Computed values

Within r2SCAN+rVV10, an isolated Sb adatom on a 1T-PtSe2 monolayer (remark: may depend on the cell and k-mesh) is found to have a nearest-neighbour distance to Se at the saddle point for the most facile hop of 2.57 Å, an adatom height at the transition state of the easiest hop, relative to the clean surface's outermost atom of 1.75 Å, a Bader charge at the saddle point for the most favorable hop of 0.51 e and an abs(m_s) of the adatom from Hirshfeld partitioning, saddle point of the lowest-barrier hop of 0.00 μ_B.
Within RPBE//rev-vdW-DF2, the reaction Ta((CH3)3CN)(N(CH3)2)3(NH2)* + H* → Ta((CH3)3CN)(N(CH3)2)2(NH2)* + HN(CH3)2* on N-terminated ε-TaN(10-11) (remark: only an estimate, as no saddle converged; further bonds break past the saddle) is found to have a ΔE‡ from the separately adsorbed reactants of 1.92 eV.
Within harmonic transition-state theory on optB88-vdW//rev-vdW-DF2, the reaction Hf(NH3)Br3* → Hf(HBr)(NH2)Br2* on Hf/N-terminated HfN(100) (remark: the same calculation in rev-vdW-DF2 missed its lab check on barriers; a structure isn't fully relaxed; a bond is so stretched that an adsorbate may be little more than its pieces) is found to have a 300 °C reverse rate constant, log10(k/s⁻¹) of 7.1.
Within r2SCAN on r2SCAN+rVV10 geometries, the reaction Ga-O + HF → Ga-F + H-O of one molecule with one Ga-O bond in Ga2O3 (amorphous) (one bond selected for low E_TS, r = 1.84 Å, CN(attacked Ga) = 4 O, CN(leaving O) = 3 Ga, θ(Ga–O–Ga) = 94° and 118° relative to the bond) (remark: the same calculation in r2SCAN+rVV10 missed its lab check on reaction energies; a learned potential made the glass; other bonds change too; the search is unsure in glasses with a metal; the attacked bond doesn't fully break) is found to have a reaction energy ΔE referenced to the isolated molecule and the bare glass, negative if favorable of -0.79 eV.
A Cl atom (bonded to Mo; Cl-Mo 2.29 Å) of intact adsorbed MoCl5 on Ir(111), with a quarter layer of O in fcc hollows (2×2) (coverage 0.98 per nm²) was studied in r2SCAN ΔSCF on r2SCAN+rVV10 geometries (remark: its lab check passed, but had no case like this; may be in another magnetic state; at best metastable, as a reacted form is lower; a bond of the surface opens), where its Cl 2p3/2 core-level binding energy (CLBE, Fermi-level reference, aligned to one measured peak) equals 197.05 eV.
the aqueous cleavage of the Ga-O bond of Ga(OH)2(H2O)-OIn(OH)2(H2O) (a cluster model of an oxide of In, Ga, Zn or Sn, such as IGZO or ITO) by HCl (3 further explicit waters, etchant at 1 mol/L, its parts already together, a path on which the metal first binds the new group) was studied in ωB97M-V/SMD//B3LYP-D4 (remark: this method missed its lab check; the metal has fewer neighbors than in many solids, so may react far more easily than its film; the metal may hold too few waters; ωB97M-V's barriers on metals are below measured ones; forms with a further bridge, which can be much lower, were left out), where its gas-phase electronic energy term in the Gibbs free energy barrier ΔG‡ at 25 °C equals 64.0 kJ/mol, its continuum solvation contribution to ΔG‡ at 25 °C equals -27.6 kJ/mol, its ZPE correction to the activation free energy at 25 °C equals -4.9 kJ/mol, its thermal enthalpy term ΔH‡_therm of the Gibbs energy of activation at 25 °C equals 1.2 kJ/mol and its entropy term (-TΔS) of the free energy barrier at 25 °C equals -2.6 kJ/mol.
the gas-phase abstraction reaction of CoH(PF3)4 with OH to give Co(PF3)4 and H2O was studied in PW6B95-D3(BJ)//ωB97X-D3(BJ) (remark: the same calculation in ωB97M-V missed its lab check on transition metals' reaction enthalpies), where its reaction enthalpy ΔH_r (298 K) equals -214.7 kJ/mol.
Within G0W0@r2SCAN + r2SCAN relaxation energies, interstitial Au (Au_i) in ferroelectric LiTaO3 (remark: a lower state may be missing; spin-orbit coupling matters here, and is left out; less sure for a partly filled d or f shell; a charge may not be stable; the host's gap is unsure; the guest may have taken a host atom's site; not converged with the cell's size; not checked against measurements) is found to have a (2+/1+) CTL above the VBM of 2.19 eV.
Within HSE06, the Ge–S complex (GeAl–SN) in 2H-AlN (charge -1, spin 1/2, about Cs symmetry, nucleus: Ge with 2 N at 2.00 Å, 1 S at 2.52 Å and 2 Al at 2.58 Å, part of the defect and with the most spin) (remark: the isotropic part lacks core polarization) is found to have an isotropic hyperfine coupling A_iso of the ⁷³Ge nucleus of -77.3 MHz and an anisotropic ⁷³Ge hyperfine coupling constant b (A∥ = a + 2b) of -28.5 MHz.
An O atom (bonded to 3 Ga; 2.70 Å from the defect) at an O vacancy holding one H (charge -1; as H on metal; the missing O was bonded to 3 Ga; nearest metals Ga at 1.9 Å, Ga at 2.1 Å, Ga at 2.2 Å, Ga at 3.2 Å and Ga at 3.3 Å) in amorphous indium-gallium oxide (1:5 In:Ga) was studied in HSE06 on r2SCAN geometries (remark: such values missed their lab check; a learned potential made the glass; metals trap two of the electrons, and in HSE06 such forms are almost never as stable as charge +1), where its ¹⁷O NMR quadrupolar coupling parameter C_Q equals 5.33 MHz.
A Mo atom (bonded to 6 C, and to Pd of the surface) of intact adsorbed Mo(CO)6 on Pd(111) (clean surface) (at a coverage of 0.95/nm²) was studied in RPBE ΔSCF on r2SCAN+rVV10 geometries (remark: its lab check passed, but had no case like this; its calibration, in a metal, may not carry over; at best metastable, as a reacted form is lower; less sure for a transition metal in a compound), where its Mo 3d5/2 core-level binding energy (CLBE, Fermi-level reference, aligned to one measured peak) equals 227.83 eV.
Within DD-PBE0 on HSE06 geometries, the Ga–F complex (Ga_Zr–F_i) in monoclinic ZrO2 (charge -1, spin 1/2, about C1 symmetry, nucleus: Ga with 4 O at 1.90 to 1.97 Å, part of the defect, 3.56 Å from the atom with the most spin) (remark: this charge is never the stable one) is found to have a nuclear quadrupole coupling constant (NQCC) of gallium-69 of 23.5 MHz and an integrated spin magnetization in the atom's Voronoi volume of 0.000 electrons.
Within r2SCAN, a Ga atom (bonded to 4 O; 2.97 Å from the defect) at an O vacancy holding one H (charge +1; as H on metal; the missing O was bonded to 2 Ga and 1 Zn; nearest metals Ga at 2.1 Å, Zn at 2.3 Å, Ga at 2.4 Å, Ga at 3.0 Å and Zn at 3.2 Å) in amorphous gallium-zinc oxide (1:2 Ga:Zn) (remark: not checked against measurements; a learned potential made the glass; includes a lasting rearrangement of the glass; without the cell's charged background, about 0.2 eV higher per unit of positive charge; with the core hole its sign may differ) is found to have an initial-state Ga 1s core-level binding energy shift relative to the Ga average in the defect-free film of -0.27 eV and an initial-state Ga 1s core-level binding energy shift relative to the same atom in the defect-free structure of -0.02 eV.
The etch step *Sn + *OH + HCl(g) + H2O(g) → *Sn-Cl + H2O(g) + H2O(g) (HCl turning OH into H2O, with H2O as the proton's relay) on hydroxylated rutile SnO2(110), with 4.7 terminal OH and 4.7 bridging OH per nm² (1.29 nm² surface cell) was studied in HSE06-D3(BJ)//r2SCAN+rVV10 (remark: not checked against measurements; a barrierless path may exist; sensitive to the slab's thickness), where its transition-state energy relative to the separated reactants equals -0.52 eV, its ΔE‡_rev (adsorbed products → TS) equals 0.99 eV and its overall activation energy (maximum energy rise from any state to any later state, desorption included) equals 1.02 eV.
Within HSE06 ΔSCF on r2SCAN+rVV10 geometries, a surface As atom (bonded to 3 Ga, and to C of the adsorbate; 0.4 Å below the adsorbate-free surface's top heavy atom) beside intact adsorbed hexafluoroacetylacetone (enol) on clean GaAs(110) surface (at a coverage of 0.74/nm²) (remark: its lab check passed, but had no case like this) is found to have an As 3d5/2 core-level shift with respect to the substrate line of 0.60 eV.
SiH(CH3)3 adsorbed on the Mo(110) surface precovered with 5.3 × 10^14 I atoms/cm² (surface cell area 1.12 nm²) was studied in optB88-vdW//rev-vdW-DF2 (remark: the same calculation in rev-vdW-DF2 missed its lab check on clean surfaces; an adsorbed state may be short-lived; it may split as it lands), where its E_ads − E_ads(clean surface), positive if weaker equals 0.04 eV.
Within r2SCAN, an O atom (bonded to 1 In and 2 Zn; 3.68 Å from the defect) at interstitial H (charge +1; as a hydroxyl; nearest metals Zn at 2.5 Å, Zn at 2.6 Å, Zn at 2.6 Å, In at 2.6 Å and In at 2.8 Å) in amorphous indium-zinc oxide (1:1 In:Zn) (remark: such values missed their lab check; a learned potential made the glass; the sign means little, as η is near 1) is found to have a ¹⁷O NMR quadrupolar coupling parameter C_Q of 4.14 MHz and a quadrupolar asymmetry parameter η_Q of 0.92.
The band of the C-H stretch of CH bonded to two C and two Ru (one mode per cell) at the reacting site before the step C5H5* → C5H4* + H* (earlier: Cp is adsorbed alone) on bare Ru(0001) (1.0 nm² cell) was studied in r2SCAN+rVV10, where its mean length of the bonds involved in the stretch equals 1.088 Å and its longitudinal Cartesian force constant between the bonded atoms equals 31.7 eV/Å².
Hf on Ni's site in Ni2Al3 (P-3m1) was studied in RPBE on r2SCAN geometries (remark: not checked against measurements; may not be converged with the cell's size), where its Hf impurity formation energy, referenced to bulk Hf and bulk Ni equals 3.68 eV.
AlI3_ad on the RhAl(110) facet terminated by both Al and Rh in the presence of 15.8 preadsorbed aluminum atoms per nm² (surface cell area 1.01 nm²) was studied in r2SCAN+rVV10//rev-vdW-DF2 (remark: the same calculation in rev-vdW-DF2 missed its lab check on clean surfaces; the surface itself rearranges), where its binding energy to the surface (negative if bound) equals -2.02 eV.
Within TASK on r2SCAN geometries, Si3Ge (P-4m2) containing 1.5×10²¹ Tl atoms/cm³ in place of 4.17% of the Si atoms (ordered alloy, periodic neutral dopants, 2Si+2Ge neighbor site, undoped r2SCAN lattice parameters, site sym. mm2, w/o SOC) (remark: the same calculation in HSE06 missed its lab check; another form is close in energy, and other methods may prefer it; the band is ill-defined at some k-points; the mass is rough, as the band is strongly mixed) is found to have a hole optical effective mass of 0.353 m0 and a Drude plasma frequency of 2.43 eV.
Within r2SCAN+rVV10, the band of the symmetric Hf-O stretch of O bonded to C and Hf (mixed with the motion of the slab's own bonds; one mode per cell) at the reacting site after the step O-H* + Hf(OMe)4 → O-Hf(OMe)3* + MeOH on hydroxylated α-Al2O3(0001), with 15.3 bridging OH per nm² (1.4 nm² cell) (remark: not checked against measurements; the product may have lower forms; less sure, as it couples to atoms that were held) is found to have an integrated IR absorption intensity per cell, polarised along the surface normal of 1.7 km/mol.
AlN (P63mc) with Te on 1.39% of the N sites (6.7×10²⁰ cm⁻³) (periodic array of neutral dopants, at the undoped r2SCAN lattice, site symmetry m, no spin-orbit coupling) was studied in r2SCAN (remark: not checked against measurements; the valence band edge is ill-defined), where its calculated mean in-gap impurity-band position ⟨E_IB⟩ − E_VBM (minority spin) equals 0.54 eV, its calculated minimum energy E_min of the impurity-derived minority-spin gap states (vs. VBM) equals 0.34 eV, its calculated top of the spin-down (minority) in-gap impurity band, referenced to the valence band top equals 0.76 eV, its occupancy of the minority-spin in-gap impurity band equals 100 %, its Te character of the minority-spin in-gap impurity band equals 39 % and its contribution of the atoms neighboring Te to the minority-spin in-gap impurity band equals 7 %.
Within PBEsol, the band of the bend of OH bonded to Si (the highest in wavenumber of 3 such; one mode per cell) at the reacting site before the step Sn-O-H* + HfCl4 → Sn-O-HfCl3* + HCl (earlier: SnCl4 binds at O-H and loses Cl as HCl, then H2O replaces the grafted group's Cl with OH, releasing HCl (three times)) on Q³ α-cristobalite SiO2(101) surface (4.9 SiOH nm⁻²) (cell area 1.6 nm²) (remark: not checked against measurements; rough, from few k-points) is found to have an IR intensity per cell summed over both in-plane directions of 40 km/mol.
A Ga atom (bonded to 4 O; 2.15 Å from the defect) at an O vacancy (charge +2; the missing O was bonded to 3 Ga; nearest metals Ga at 2.2 Å, Ga at 2.5 Å, Ga at 2.6 Å, Ga at 2.8 Å and Ga at 3.1 Å) in amorphous indium-gallium oxide (2:1 In:Ga) was studied in HSE06 on r2SCAN geometries (remark: such values missed their lab check; a learned potential made the glass; the structure isn't a minimum in HSE06), where its ⁷¹Ga C_Q equals -15.9 MHz.
Within LAK on r2SCAN geometries, an O atom (bonded to 1 Ga and 2 Zn; 3.16 Å from the defect) at interstitial H (charge -1; as H on metal; nearest metals Zn at 1.6 Å, Zn at 1.8 Å, Ga at 2.9 Å, Zn at 3.2 Å and Zn at 3.3 Å) in amorphous gallium-zinc oxide (1:1 Ga:Zn) (remark: such values missed their lab check; a learned potential made the glass; usually not the lowest form at this charge) is found to have a ¹⁷O NMR quadrupolar coupling parameter C_Q of 4.30 MHz.
Within r2SCAN, an O atom (bonded to 2 Ga and 1 Zn; 3.08 Å from the defect) at interstitial H (charge -1; as H on metal; nearest metals Ga at 1.5 Å, Zn at 2.0 Å, Ga at 3.0 Å, Ga at 3.3 Å and Ga at 3.3 Å) in amorphous gallium-zinc oxide (5:1 Ga:Zn) (remark: such values missed their lab check; a learned potential made the glass; usually not the lowest form at this charge; includes a lasting rearrangement of the glass; the sign means little, as η is near 1) is found to have a ¹⁷O NMR quadrupolar coupling parameter C_Q of 4.64 MHz and a quadrupolar asymmetry parameter η_Q of 1.
Within transition-state theory on PBEsol, a single Ir adatom at an A step (with a square microfacet) of Ti(0001) (remark: the same calculation in r2SCAN+rVV10 missed its lab check on barriers; the adatom is metastable, as it's lower once it enters or rearranges the surface; the program warned about an electronic state) is found to have a rate constant k(25 °C) per path for terrace hops of 1.5e+06 s⁻¹, a rate constant k(100 °C) per path for terrace hops of 2.5e+07 s⁻¹, a rate constant k(250 °C) per path for terrace hops of 6.5e+08 s⁻¹ and a rate constant k(400 °C) per path for terrace hops of 4e+09 s⁻¹.
An O atom (bonded to 1 In, 1 Ga and 2 Zn at 1.88 to 2.27 Å) in amorphous indium gallium zinc oxide with an atomic ratio of In:Ga:Zn = 1:3:2 (melt-quench model no. 6, without defects) was studied in LAK on r2SCAN geometries (remark: such values missed their lab check; a learned potential made the glass), where its ¹⁷O NMR quadrupolar coupling parameter C_Q equals 2.84 MHz.
Within ωB97M-V//ωB97X-D3(BJ), the gas-phase ligand exchange TaH3Cp2 + SiH3N(CH3)2 → TaH2(N(CH3)2)Cp2 + SiH4 is found to have an Eckart tunneling coefficient of the highest-lying transition state at 100 °C of 1, an Eckart tunneling coefficient of the highest-lying transition state at 200 °C of 1, an Eckart tunneling coefficient of the highest-lying transition state at 300 °C of 1 and an Eckart tunneling coefficient of the highest-lying transition state at 400 °C of 1.
gaseous Al(NEt2)3 (name: tris(diethylamido)aluminium) was studied in G0W0@ωB97X-D3(BJ)//ωB97X-D3(BJ), where its binding energy of occupied level 1, counted from the highest, with levels of like energy grouped equals 7.9 eV.
Within HSE06-D3(BJ)//r2SCAN+rVV10, the etch step (*N)2(*NH)Si(NH2) + HF(g) + NH3(g) → (*N)(*NH)SiF(NH2) + *NH + NH3(g) (HF breaking the Si-N back bond (to *N), with NH3 as the proton's relay) on amorphous Si3N4 with 4.3 NH2 and 4.3 NH per nm² (at the Si that starts bonded to N at 1.71, N at 1.71, N at 1.81 and N at 1.85 Å, whose 1.81 Å bond breaks, 1.16 nm² cell) (remark: one patch of a glass that a learned potential made; one site of one small amorphous model; the surface is metastable, as it has a lower form) is found to have a calculated pre-reaction bandgap of the thin slab with surface states of 4.34 eV, a position of the slab's highest filled level prior to reaction, with the vacuum level set to zero of -5.17 eV and a slab LUMO energy vs. vacuum before the reaction step of -0.83 eV.